Computed values

Calculations on interstitial C near the interface of SiO2 on 4H-SiC(11-20) (4.6 Å into the amorphous SiO2 from interface 2, bonded to 1 O + 1 Si at charge +2, bonded to 1 O + 2 Si at charge -2) with TASK (remark: one site in one model; one charge is only metastable; not converged with the cell's size; the same calculation in HSE06 missed its lab check) yield a defect level (-1/-2) above E$_{V}$ of 4H-SiC of 3.28 eV.